DFT results

r²SCAN with spin–orbit coupling predicts that tetragonal V₅Mo₄Au (P4/mmm) has a magnetocrystalline anisotropy constant of -1.21 MJ/m³, a MAE of -0.55 meV per magnetic atom and a μ₀M_spin of 0.16 T.